{"formula": "bare Cu(111)", "case": "ordered monolayer of the thiol C18H38S (R-SH → RS* + ½ H2, R = octadecyl), 5.21 molecules per nm², 2 per cell", "xc": "rev-vdW-DF2", "remark": "this kind of calculation missed its lab check; without the metal adatoms that real thiolates bind; such tilts were far too large", "mean polar angle of the tail axes w.r.t. the surface normal [°]": 32}